Calculated properties

bare copper(111), reaction HfI4 → HfI3* + I* at a full inhibitor layer of butylphosphonic acid (bound by BuPO3H2 → PC4H10O3* + ½ H2; 5.4 per nm²), 1.48 nm² cell by r²SCAN+rVV10 (remark: a surface atom is drawn up, over an unknown barrier; an inhibitor lifts off the surface, over an unknown barrier; an unconfirmed saddle; includes a rearrangement of the surface; the inhibitors move aside, over an unknown barrier) → Bader charge of the reacting Cu atom at the transition state 0.77 e, Bader charge of the reacting Hf atom at the transition state 2.21 e, Bader charge of the reacting I atom at the transition state -0.68 e